Calculated properties

MACE-MPA-0 (machine-learned potential) gives PtNi3Al4 [Cmmm] a modulus of rigidity (Hill average) of 52.89 GPa, an E_Hill of 144.4 GPa, a VRH Poisson's ratio of 0.365, a polycrystalline P-wave velocity of 5.627 km s⁻¹, a polycrystalline shear wave velocity of 2.597 km s⁻¹ and an elastic Debye temperature θ_D of 373.5 K.

MACE-MPA-0 (machine-learned potential) gives MgZn4CdO6 [P3m1, no. 156] a modulus of rigidity (Hill average) of 33.34 GPa, an E_Hill of 91.25 GPa, a single-crystal elastic constant C11 of 161.9 GPa, a single-crystal elastic constant C12 of 93.00 GPa, a single-crystal elastic constant C13 of 86.89 GPa and a single-crystal elastic constant C33 of 185.1 GPa.

GGA-PBEsol predicts that B1 aluminium nitride has a modulus of rigidity (Hill average) of 229.0 GPa, an E_Hill of 532.7 GPa, a single-crystal elastic constant C11 of 456.0 GPa, a single-crystal elastic constant C12 of 167.4 GPa, a single-crystal elastic constant C44 of 312.0 GPa and a VRH Poisson's ratio of 0.163. Experimentally, AlN (P63mc) has a shear modulus of 130 GPa, a Young's modulus of 308 GPa (ceramic, 298 K, dense) and a Poisson's ratio of 0.24 (ceramic).

PET-OMAD-S (machine-learned potential) predicts that YPbPS [P4/mmm, no. 123] has a modulus of rigidity (Hill average) of 36.52 GPa, an E_Hill of 93.92 GPa, a single-crystal elastic constant C11 of 126.8 GPa, a single-crystal elastic constant C12 of 76.26 GPa, a single-crystal elastic constant C13 of 25.20 GPa and a single-crystal elastic constant C33 of 152.4 GPa.

PET-OMat-S (machine-learned potential) predicts that Zr3TiCo4Sb4 [P-43m] has a modulus of rigidity (Hill average) of 77.72 GPa, an E_Hill of 195.3 GPa, a maximum zone-centre vibrational frequency of the computational cell of 259.1 1/cm, a formation energy referenced to the F-43m phases of TiCoSb and ZrCoSb of 10.83 meV per atom, a VRH Poisson's ratio of 0.256 and a polycrystalline P-wave velocity of 5.506 km s⁻¹.

MACE-MPA-0 (machine-learned potential) gives Na4MnFeCl8 [P2/m, no. 10] a modulus of rigidity (Hill average) of 9.36 GPa, an E_Hill of 24.41 GPa and a VRH Poisson's ratio of 0.304.

PET-OMat-S (machine-learned potential) gives HgPb3S4 [Pm-3m, no. 221] a modulus of rigidity (Hill average) of 24.67 GPa, an E_Hill of 64.37 GPa and a maximum zone-centre vibrational frequency of the computational cell of 129.8 1/cm.

MACE-MPA-0 (machine-learned potential) gives ZrVCo2Si2 [Pmn21, no. 31] a modulus of rigidity (Hill average) of 80.69 GPa, an E_Hill of 211.3 GPa, a maximum zone-centre vibrational frequency of the computational cell of 401.4 1/cm, a VRH Poisson's ratio of 0.309, a polycrystalline P-wave velocity of 6.721 km s⁻¹ and a polycrystalline shear wave velocity of 3.534 km s⁻¹.